Nb-Ru-Rh-Al compound NbRu2RhAl2 (space group P4mm) / MACE-MPA-0 (machine-learned potential) / lowest optical phonon at the zone centre (negative if imaginary) 97.49 cm⁻¹
yttrium platinum germanide (YPt4Ge), slab model of the (001) surface, ≈14-Å-thick layer with the outermost Y substituted by Lu, indices in the ordered crystal's lattice basis / GGA-PBEsol / density of states within about 0.2 eV of the Fermi level 0.407 states/eV per atom